First-principles data

a single Ga adatom on bare β-Si3N4(0001); PBEsol (remark: the same calculation in r2SCAN+rVV10 missed its lab check on barriers; the search for paths was incomplete; a lower site may have been missed; the adatom is metastable, as it's lower once it enters or rearranges the surface; the surface is metastable, as it has a lower form); E_a for hopping along the fast-diffusion direction 0.522 eV
pre-reactive complex for the protonolysis reaction Al(CH₃)(NH₂)₂ + NH₃ → Al(NH₂)₃ + CH₄ in the gas phase, S = 0; ωB97X-D3(BJ); Al–C separation for the bond that undergoes scission in the reaction 1.97 Å; Mayer bond order for the aluminum–carbon bond that undergoes cleavage in the reaction 1.07; H–N separation for the bond that undergoes scission in the reaction 1.01 Å; Mayer bond order for the hydrogen–nitrogen bond that undergoes cleavage in the reaction 0.96; d(Al–N) for the bond formed by the reaction 2.08 Å; Mayer bond index of the Al-N bond that the reaction creates 0.48
the gas-phase dissociative electron attachment e⁻ + NbCl5(SMe2) → NbCl4(SMe2)⁻ + Cl; PBE0-D3(BJ)//ωB97X-D3(BJ) (remark: not checked against measurements); thermochemical threshold at 0 K 0.55 eV
monoclinic (P21/c) ZrO2 with Si on 3.12% of the cation sites and Ti on 3.12% of the cation sites, stress-free, one quasi-random Zr30SiTiO64 cell; HSE06 on r2SCAN+rVV10 geometries (remark: not checked against measurements; the polar phase is strongly distorted); energy relative to the polar orthorhombic Pca2_1 phase -58.5 meV per formula unit
Ru(0001) with one hcp-bound O atom per four top-layer Ru atoms (2×2 periodicity), O atom (in a molecule with no bond to the surface; bonded to C and Si) of intact adsorbed SiMe3(OMe), coverage = 0.99/nm2; r2SCAN+rVV10; length of the O–C bond 1.43 Å; length of the O–Si bond 1.68 Å; height above the topmost non-hydrogen atom of the adsorbate-free surface 1.5 Å
polar Pca2₁ phase of ZrO₂ with 6.25 cat.% Ba and compensating vacancies on 3.12% of O sites, (111) epitaxial film, biaxial strain of -2%, alloy modelled by one Zr₃₀Ba₂O₆₂ SQS, spatially uniform switching by oxygen transit through the metal planes, via Pbcm; LDA (remark: the same calculation in r2SCAN+rVV10 missed its lab check; real films switch at far lower fields); E_c,int from the path's maximum slope, forward direction 14.0 MV/cm; homogeneous-switching coercive field from the path's steepest slope, backward 16.5 MV/cm
antiferroelectric ZrPbO₃, Re_Pb center, Wyckoff position 4h, coordinated by 8 O at 2.73 Å on average; r2SCAN with HSE06 band edges (remark: spin-orbit coupling matters here, and is left out; less sure for a partly filled d or f shell; an unsure finite-size correction; the host's gap is unsure); (+4/+5) CTL above the VBM 1.25 eV; (+4/+5) CTL below the CBM 2.61 eV
Al₃Nb (I4/mmm, no. 139), vacancy-assisted Zn migration, Al-site substitutional–vacancy pair, vacancy also on the Al site; RPBE on r2SCAN geometries (remark: not checked against measurements); solute–vacancy binding enthalpy at 0 K (positive when the pair is bound) -0.07 eV
GaP (space group F-43m) doped with 3.9×10²⁰ cm⁻³ S occupying 1.56% of the P sublattice, periodically doped with neutral impurities, r2SCAN cell parameters from before doping, excluding SOC; LAK on r2SCAN geometries (remark: not checked against measurements); calculated forbidden energy gap of the dopant-free host 2.251 eV
clean (110) surface of In₀.₅Ga₀.₅As, O atom (bonded to C, and to Ga of the surface; accepting an H bond from O) of intact adsorbed acetylacetone (enol), coverage = 0.69/nm2; r2SCAN on r2SCAN+rVV10 geometries (remark: the alloy is an ordered stand-in; less sure, as electrons probably drifted into a level that the hole pulls down); atoms-in-molecules (AIM) charge on O with the core vacancy present and its charge counted -0.77 e; core-hole-induced increase in the adsorbate's Bader electron count (overestimates CT) 0.28
a-InGaZnO₄ obtained at a quenching rate of 270 K ps⁻¹, H atom (neighbours Ga at 1.62 Å (which has 3 O), Zn at 2.09 Å (3 O), In at 2.30 Å (5 O); nearest O at 2.63 and 2.71 Å) at an O vacancy holding one H (charge 0; as H on metal; the missing O was bonded to 2 In, 1 Ga and 1 Zn; nearest metals Ga at 1.8 Å, Zn at 2.0 Å, In at 2.3 Å, In at 3.6 Å and In at 3.7 Å); LAK on r2SCAN geometries (remark: a learned potential made the glass; this form is never the stable one in HSE06); s-orbital spin population in the atom's PAW sphere 0.001 electrons
monoclinic HfO₂ (P2₁/c, no. 14), Al_Hf-Sc_Hf complex, charge -1, spin 1/2, about C1 symmetry, nucleus: Hf with 7 O at 2.03 to 2.29 Å, 2.12 Å from the atom with the most spin; PBEsol on HSE06 geometries (remark: this charge is never the stable one; the isotropic part lacks core polarization); ¹⁷⁷Hf Fermi contact hyperfine interaction -16.2 MHz; ¹⁷⁷Hf dipolar HFC A_dip (A∥ = A_iso + 2A_dip) 0.84 MHz